Simulation summary

Sn2BiSbSe5 (Cm, No. 8), neutral Sn(Bi) center, 36-atom supercell, referenced to the pure elements / GGA-PBEsol / formation energy -0.16 eV
YPt2Cu (P4/mmm), neutral H interstitial, 32-atom cell, from the pure elements / GGA-PBEsol (remark: doubtful) / formation energy 0.46 eV
KCaAs (P4/nmm, No. 129), neutral K(i) center, 24-atom supercell, referenced to the pure elements / PET-OMat-S (machine-learned potential) / formation energy 0.80 eV
InGa6As5Sb2 (Imm2, No. 44), neutral V(As) center (site 5 of 5), 28-atom supercell, referenced to the pure elements / PET-MAD-S 1.6 (machine-learned potential) / formation energy 3.31 eV
CsTe4 (P21/c, No. 14), neutral Te(i) center, cesium-rich, 40 atoms/cell / r²SCAN / formation energy 1.55 eV
Cs2NbCl4I2 (I4/mmm, No. 139), neutral V(I) center, 36-atom supercell, referenced to the pure elements / r2SCAN+SOC (remark: doubtful: it includes the strain energy of another functional's geometry) / formation energy 2.22 eV
Sc3Pd2Ni (P4/mmm, No. 123), neutral O(i) center, 24-atom supercell, referenced to the pure elements / HSE06 (remark: doubtful: it includes the strain energy of another functional's geometry) / formation energy -2.95 eV
ZrNb2N3 (R32, No. 155), neutral V(Zr) center, 48-atom supercell, referenced to the pure elements / GGA-PBEsol / formation energy 2.98 eV
Cd3S2Se (Immm, No. 71), neutral V(S) center, 30-atom supercell, referenced to the pure elements / HSE06 (remark: doubtful: it includes the strain energy of another functional's geometry) / formation energy 2.48 eV
LaYPd2 (P4/mmm, No. 123), neutral H(i) center, 32-atom supercell, referenced to the pure elements / r2SCAN+rVV10 / formation energy -0.43 eV
Y5InAl2 (Fmmm, No. 69), neutral V(Y) center (9-fold site), 32-atom supercell, referenced to the pure elements / PET-OMat-S (machine-learned potential) / formation energy 2.30 eV
Pb3Sn2S5 (Immm, No. 71), neutral V(Pb) center (site 2 of 2), 30-atom supercell, referenced to the pure elements / GGA-PBEsol / formation energy 1.47 eV
SrGa6 (P4/mmm, No. 123), neutral V(Ga) center (5-fold site), gallium-rich, 28 atoms/cell / HSE06 (remark: doubtful: it includes the strain energy of another functional's geometry) / formation energy 0.98 eV
Sc5PdNi4 (P4/mmm, No. 123), neutral V(Ni) center (site 2 of 2), 40-atom supercell, referenced to the pure elements / r2SCAN+rVV10 (remark: doubtful: it includes the strain energy of another functional's geometry) / formation energy 1.44 eV
GaAl3PSb3 (R3m), neutral Ga vacancy, 32-atom cell, from the pure elements / HSE06 (remark: doubtful: it includes the strain energy of another functional's geometry) / formation energy 3.97 eV
InAl6P4As3 (R3m, No. 160), neutral V(As) center (site 3 of 3), 42-atom supercell, referenced to the pure elements / GGA-PBEsol (remark: doubtful: it relaxed to a cell whose proportions differ from the given one's by over 8%) / formation energy 3.78 eV